Calculated properties

compound  space group  case  functional  result
InGaAlN3  P3m1  -1.5% biaxial strain in the (11-20) plane  DFT (PBE)  static dielectric constant 40
NaInSnO4  Pmc21  -  DFT (r2SCAN)  computed smallest direct gap 2.365 eV